DFT results

RPBE//rev-vdW-DF2 predicts that cyclo[C(CHCH)CCCHCHCH] adsorbed on Mo(321) (remark: the same calculation in rev-vdW-DF2 missed its lab check) has a ΔE_form (ref. CH4(g) and H2(g)) of 8.88 eV.

r2SCAN+rVV10//rev-vdW-DF2 gives Ir(PF3)2* on Si-terminated IrSi(011) (setting with b < a < c) (remark: the same calculation in rev-vdW-DF2 missed its lab check) an E_form using solid Ir and HF, PH3 and H2 gases as references of -6.49 eV.

rev-vdW-DF2 gives OSiO on Al/Ir-terminated IrAl(110) (remark: this method missed its lab check) an energy of formation from H2O(g), SiH4(g) and H2(g) of -2.69 eV.

DFT-PBEsol gives an isolated Rh adatom on an (210)-oriented fcc Rh surface (unreconstructed surface) (remark: not checked against measurements; this ideal face wouldn't be stable in equilibrium) a bulk-referenced formation energy of -0.06 eV.

r2SCAN+rVV10//rev-vdW-DF2 predicts that CH2NH2/RuAl(100) (Al-terminated) (remark: the same calculation in rev-vdW-DF2 missed its lab check) has an energy of formation from CH4(g), NH3(g) and H2(g) of 0.32 eV.

HSE06 (relaxed in HSE06) predicts that F on O's site in amorphous In-Zn oxide (In:Zn = 1:2) (at an O site originally bonded to Zn at 1.99 Å, In at 2.17 Å, In at 2.19 Å, In at 2.35 Å, Fermi level at the conduction band minimum, against ½F2 and ½O2) (remark: a learned potential made the glass; not checked against measurements; one site in one model) has a ΔEf (charge +1) of -1.43 eV and a ΔEf (charge -1) of 1.30 eV.

rev-vdW-DF2 gives CH3CH2CH2CH2 on Ir(111) (remark: this method missed its lab check) a ΔE_form (ref. CH4(g) and H2(g)) of 1.80 eV.

HISS gives a single O2 molecule in an interstitial position in amorphous InGaZnO4 (next to a void, where at charge 0 it settles as triplet-state O2, both O atoms lacking metal bonds, Fermi level at the bottom of the conduction band, O2 gas as the reference state) (remark: a learned potential made the glass; not checked against measurements, and a related check on crystals missed; without dispersion; one site in one model) a ΔEf (charge -1) of -0.41 eV and a ΔEf (charge -2) of -1.00 eV.

DFT-HSE06 gives self-localized holes in the peroxide configuration (q = +2) in an amorphous In-Zn-O network with 1 In to every 3 Zn (on atoms within a few Å of an O site at the top of the valence band, originally bonded to Zn at 1.93 Å, Zn at 1.96 Å, Zn at 1.97 Å, Zn at 2.01 Å, Fermi level at the conduction band minimum, against the perfect film) (remark: a learned potential made the glass; not checked against measurements, and a related check on crystals missed; one site in one model) a ΔEf (charge +2) of 2.84 eV.

DFT-r2SCAN gives F_i in a-In-Ga-Zn-O (In:Ga:Zn = 1:3:2) (site where it relaxes to a fluoride ion in the -1 charge state, F coordinated to Zn (1.96 Å) and Ga (1.98 Å), Fermi level at the CBM, relative to ½F2) (remark: a learned potential made the glass; not checked against measurements; one site in one model) a ΔEf (charge -1) of -3.41 eV.

rev-vdW-DF2 gives PH on Ni-terminated delta-Ni2Si(100) (axes b < a < c) (remark: this method missed its lab check) a ΔE_form (ref. PH3(g) and H2(g)) of -1.26 eV.

HISS predicts that interstitial O in amorphous In-Ga-Zn oxide (In:Ga:Zn = 4:1:1) (at a site where it rests at charge 0 as a peroxide ion, with O bonded to Ga at 1.89 Å, In at 2.26 Å, and O bonded to Zn at 1.98 Å, In at 2.21 Å, Ga at 2.21 Å, Fermi level at the conduction band minimum, against ½O2) (remark: a learned potential made the glass; not checked against measurements, and a related check on crystals missed; a single hole may be bound too weakly; one site in one model; includes a lasting rearrangement of the glass) has a ΔEf (charge -1) of -0.63 eV.

DFT-r2SCAN predicts that H_i in a-In-Ga-Zn-O (In:Ga:Zn = 2:3:1) (averaged over sites, Fermi level at EC, chemical potential from ½H2) (remark: a learned potential made the glass; not checked against measurements; some of its traps are shallow in r2SCAN, and may ionise in a larger cell) has a ΔEf (charge -1) of 0.82 eV.

HISS predicts that a Si vacancy near the interface of Si3N4 on Si(001) (1.1 Å into the Si from interface 2, at a site bonded to 2 N + 2 Si, Fermi level at the VBM of Si, against Si) (remark: one site in one model; includes a wider rearrangement of the stack; not converged with the cell's size; not checked against measurements) has a ΔEf, charge state +1 of 3.52 eV.

r2SCAN+rVV10//rev-vdW-DF2 predicts that Ru(C2H4)Cl3 on Ru(0001) (remark: the same calculation in rev-vdW-DF2 missed its lab check; some starts fell apart, so it may be short-lived) has an E_form using solid Ru and CH4, HCl and H2 gases as references of -2.43 eV.

RPBE//rev-vdW-DF2 gives Co(acac) adsorbed on Al/Co-terminated CoAl(110) (acac: acetylacetonate) (remark: the same calculation in rev-vdW-DF2 missed its lab check; the program warned about an electronic state) an E_form using solid Co and CH4, H2O and H2 gases as references of 6.57 eV.